compound, space group, system, lab value, theory, remark, result
hexagonal Al2InP3, #182, -2.4% biaxial strain in the (10-10) plane, -, GFN1-xTB (tight binding), -, lowest zone-center optical phonon frequency (negative if imaginary) 69.03 1/cm
CaPt3Cu2, P6/mmm, on the lattice of BaPt3Cu2, -, HSE, -, calculated band-gap energy 0.00 eV
tetragonal ScB3N4, #115, on the lattice of AlB3N4, -, r²SCAN, -, lowest zone-center optical phonon frequency (negative if imaginary) -42.11 1/cm
rhombohedral SbCrF6, #148, -, -, r²SCAN, -, E_f -2.70 eV per atom
YSc2InN4, Pmm2, -1% biaxial strain in the (010) plane, -, GGA-PBEsol, -, volume per atom 12.1 Å3/atom
tetragonal TiTaSb, #139, -, -, HSE03, -, volume per atom 19.3 Å3/atom
trigonal NaRhTe2, #164, -, -, PET-MAD-S 1.6 (machine-learned potential), -, volume per atom 24.8 Å3/atom
tetragonal SnGe6Si, #82, +1% biaxial strain in the (001) plane, -, SCAN+rVV10, doubtful: the gap is so narrow that the bands may be crossed or inverted, calculated band-gap energy 0.08 eV
sphalerite (zinc sulfide), -, "-3% uniaxial strain along [001], other dimensions held", "unstrained ZnS (sphalerite, F-43m): band gap = 3.7 eV (0 K)", r²SCAN, -, calculated lowest direct bandgap 2.791 eV
pyrite-type SiN2, -, +2.4% biaxial strain in the (001) plane, -, MACE-MPA-0 (machine-learned potential), -, elastic strain energy 14.24 meV/atom; mean in-plane stress (negative in compression) 11.83 GPa
orthorhombic AuBiOTe, #67, -, -, HSE, without LO-TO splitting, highest-frequency Γ mode without LO–TO splitting 378 1/cm
Zn3STe2, Imm2, -, -, GGA-PBEsol, doubtful, static relative permittivity 11.2
tetragonal WMoSn, #139, +1% biaxial strain in the (001) plane, -, CHGNet 0.3.0 (machine-learned potential), -, volume per atom 19.8 Å3/atom
tetragonal W3Mo5, #115, -, -, GGA-PBEsol, without LO-TO splitting, highest-frequency Γ mode without LO–TO splitting 261 1/cm
hexagonal Ti6AgSb2, #189, -, -, r²SCAN, -, E_f -0.29 eV per atom
trigonal Cd5ZnSTe5, #156, -, -, PET-OMat-S (machine-learned potential), -, K_0 37 GPa
MgVO2, C2/m, -, -, r²SCAN, doubtful, orientationally averaged effective hole mass (harmonic average) 3.063 m_e
tetragonal Y4ScAl5, #123, -, -, GGA-PBEsol, -, calculated band-gap energy 0.00 eV
orthorhombic LaLu3Te4F4, #44, -, -, SevenNet-0 (machine-learned potential), -, E_f -2.48 eV per atom
Y2TeSeF2, C2/m, -, -, HSE, -, calculated band-gap energy 1.60 eV
monoclinic CsK2Tl3I6, #8, -, -, GGA-PBEsol, -, K_0 14 GPa
PtS2, P63mc, -, -, r2SCANh, -, calculated lowest direct bandgap 1.790 eV
orthorhombic WVCSi, #25, -, -, HSE, -, DOS within ~0.2 eV of E_F 0.346 states/eV per atom; average Fermi velocity 3.820 10⁵ m/s
trigonal CdZn5S5Se, #156, -, -, Stillinger-Weber (force field), -, volume per atom 21.1 Å3/atom